DFT results

Q: What does r2SCAN+rVV10 give for WMoS4 (Cmm2) (remark: elastically unstable)?
A: The theoretical density is 6.14 g/cm³.

Q: What does r2SCAN+U+rVV10 give for NiTcCl₆ (P-31m, no. 162)?
A: The energy above the convex hull is 28 meV/atom and the theoretical density is 3.23 g/cm³.

Q: What does r2SCAN+rVV10 give for Tl₃NpTi₂Te₆ (C2/m, no. 12)?
A: The Tl 6s contribution to N(E_F) in states per eV per Tl atom is 0.001, the Tl 6p contribution to N(E_F) in states per eV per Tl atom is 0.003, the Np 6d contribution to N(E_F) in states per eV per Np atom is 0.027, the Np 5f contribution to N(E_F) in states per eV per Np atom is 0.004, the Ti 3d contribution to N(E_F) in states per eV per Ti atom is 0.12 and the Te 5s contribution to N(E_F) in states per eV per Te atom is 0.00.

Task: estimate the DFT-r2SCAN result for AgBiMo₄O₁₄ (I4, no. 79).
Answer: bandgap pressure coefficient α_P -60.2 meV/GPa, calculated dE_g/d ln V 3.29 eV, calculated volume deformation potential of the minimum direct band gap 3.23 eV and bulk modulus −V(∂P/∂V) 54.6 GPa